Computed values

compound & symmetry & theory & result \\
\hline
silver hafnium bromide Ag3HfBr8 & C222 & HSE06 & max. abs. magnetic moment per Br atom (within atomic spheres) 0.15 μB; max. abs. magnetic moment per Ag atom (within atomic spheres) 0.11 μB \\
potassium radium uranium oxide K3Ra2UO6 & C2/m & HSE06 & max. abs. magnetic moment per U atom (within atomic spheres) 0.89 μB \\
MnRbHP3O10 & C2 & HSE06 & max. abs. magnetic moment per Mn atom (within atomic spheres) 3.36 μB \\
CuBrCl4 & C2/c & HSE06 & max. abs. magnetic moment per Cu atom (within atomic spheres) 0.82 μB; max. abs. magnetic moment per Cl atom (within atomic spheres) 0.29 μB \\
calcium indium molybdenum oxide Ca2InMoO6 & P21/c & HSE06 & max. abs. magnetic moment per Mo atom (within atomic spheres) 0.51 μB \\
rubidium potassium silver fluoride RbK4Ag3F12 & Im-3 & HSE06 & max. abs. magnetic moment per Ag atom (within atomic spheres) 0.41 μB \\
Fe2SnCl6 & C2/m & HSE06 & max. abs. magnetic moment per Fe atom (within atomic spheres) 3.62 μB \\
cesium barium cobalt bromide CsBaCo2Br8 & P-1 & HSE06 & max. abs. magnetic moment per Co atom (within atomic spheres) 2.62 μB; max. abs. magnetic moment per Br atom (within atomic spheres) 0.34 μB \\
manganese(II) metavanadate & P-31m & HSE06 & max. abs. magnetic moment per Mn atom (within atomic spheres) 4.11 μB \\
PbFe(SeO4)2 & C2/m & HSE06 & max. abs. magnetic moment per Fe atom (within atomic spheres) 3.45 μB \\
C17H15ClCuN2O2 & P-1 & HSE06 & max. abs. magnetic moment per Cu atom (within atomic spheres) 0.74 μB \\
strontium cerium technetium nitride SrCeTcN4 & P21/m & HSE06 & max. abs. magnetic moment per Ce atom (within atomic spheres) 0.92 μB \\